r²SCAN+U gives PuNa2O4 (space group Pbam, #55) an energy above the convex hull of 0.0 meV/atom and a volumetric mass density of 6.23 g/cm^3.

r2SCAN gives InRhZr (space group P-62m, #189) a cell volume per atom of 19 Å^3/atom.

r2SCAN gives RhAgSrF6 (space group P312, #149) a ratio of bulk to shear moduli (K/G) of 3.89, a longitudinal sound velocity of 4.10 km s⁻¹, a transverse speed of sound of 1.79 km s⁻¹, an average acoustic velocity of 2.03 km s⁻¹, a TD of 240 K and a minimum lattice thermal conductivity of 0.68 W/(m·K).

r²SCAN+U predicts that RbCoS2O8 (space group P-1, #2) has a net spin moment of 0.0 Bohr magnetons per atom.

r2SCAN predicts that Sn2AgMg8 (space group C2/m, #12) has a calculated SOC-corrected band gap of 0.00 eV.

r²SCAN+U predicts that NiCO3 (space group Pnma, #62) has an antiferromagnetic-to-paramagnetic transition temperature of 40 K, a mean-field transition temperature TMF of 72 K, a θCW of -67 K, a magnon energy bandwidth of 19 meV, a largest spin-wave velocity of 10 km s⁻¹ and a minimum spin-wave velocity of 3.2 km s⁻¹. In experiments on NiCO3 (R-3c), the Néel temperature is 25.2 K.

r2SCAN predicts that GaSc2CaO (space group P4/mmm, #123) has an EFG tensor eigenvalue Vzz for Ca of -1.55 ×10²¹ V/m², an asymmetry parameter η of the Ca EFG tensor of 0.00, a size of the Ca NMR quadrupolar coupling CQ of 1.53 MHz, a highest-frequency Ca NQR line of 0.328 MHz, an EFG tensor eigenvalue Vzz for Sc of -3.36 ×10²¹ V/m² and an asymmetry parameter η of the Sc EFG tensor of 0.85.

r2SCAN gives ZnPd3Mg4 (space group P4/mmm, #123) an Im ε_inter at ħω = 0.5 eV of 77, an Im ε_inter at ħω = 0.75 eV of 59, an Im ε_inter at ħω = 1 eV of 31, an Im ε_inter at ħω = 1.25 eV of 25, an Im ε_inter at ħω = 1.5 eV of 15 and an Im ε_inter at ħω = 2 eV of 11.